Simulation summary

When Nd2ReO5 in I4/m is calculated with r²SCAN, the mean atomic volume is 14.4 Å^3/atom.
When FeIr3Ga2 in P-3m1 is calculated with PBE, the mean atomic volume is 14.1 Å^3/atom.